Calculated properties

Calculations on electrons in rhombohedral Te₂Se (space group R3m, rhombohedral) with r²SCAN+SOC (remark: The undoped crystal's own electrons and holes change the coefficient by 10 μV/K or more up to 10¹⁹ per cm³ at 600 K and up to 10²⁰ at 900 K, and the second set's often at heavier doping and lower temperature too. Those values hang on the gap, and on giving electrons and holes the same relaxation time. r2SCAN usually makes a gap too narrow. HSE06 gives these bands a gap of 0.41 eV) yield a Seebeck coefficient α for a doping density of 1e+18/cm³ at 300 K of -301 μV K⁻¹, a Seebeck coefficient α for a doping density of 1e+19/cm³ at 300 K of -139 μV K⁻¹, a Seebeck coefficient α for a doping density of 1e+20/cm³ at 300 K of -107 μV K⁻¹ and a Seebeck coefficient α for a doping density of 1e+21/cm³ at 300 K of -23 μV K⁻¹.
With DFT (r2SCAN), we obtain for tetragonal TlSb₄F₁₃ (space group I4̄, tetragonal) a heat capacity per unit mass at constant volume and 298 K of 0.419 kJ/(kg K).
With HSE06+SOC, we obtain for holes in triclinic ZnAu₂(CN)₈·8H₂O (space group P1̄, triclinic) (remark: The holes are so heavy that they may hop rather than move in bands, which the calculation assumes) a Seebeck coefficient α for a doping density of 1e+18/cm³ at 300 K of 715 μV K⁻¹, a Seebeck coefficient α for a doping density of 1e+19/cm³ at 300 K of 517 μV K⁻¹, a Seebeck coefficient α for a doping density of 1e+20/cm³ at 300 K of 317 μV K⁻¹ and a Seebeck coefficient α for a doping density of 1e+21/cm³ at 300 K of 98 μV K⁻¹.
With r²SCAN+U, we obtain for trigonal TiSnNbO₆ (space group P3̄1c, trigonal) (remark: may be too low, without LO-TO splitting) an ω_max of 638 cm^-1.